## O-vacancy defect near the interface of an amorphous ZrO2 film on amorphous Al2O3, distance to interface 2 = 0.3 Å, in a-Al2O3, nearest neighbors 1 × Al, 2 × Zr
HSE06 results
remark: one site in one model; one charge is only metastable; the defect moves or rebonds away from this site; not converged with the cell's size; a lower structure may be missing; this method missed its lab check
Et − Ev (+2/+1), a-ZrO2: 5.72 eV
(+2/+1) charge transition level below the CBM of amorphous ZrO2: -0.65 eV
Et − Ev (+2/+1), a-Al2O3: 5.33 eV
(+2/+1) charge transition level below the CBM of amorphous Al2O3: 0.11 eV

## H interstitial near the amorphous ZrO2/amorphous SiO2 interface, distance to interface 1 = 0.8 Å, in a-SiO2, CN(O) = 1 at q = +1, CN(Zr) = 1 at q = -1
r²SCAN results
remark: one site in one model; a metastable level in HSE06; the H stays a proton, with its electrons on the stack's own atoms; not converged with the cell's size; its depth differs with its charge; the same calculation in HSE06 missed its lab check
Et − Ev (+1/0), a-ZrO2: 3.73 eV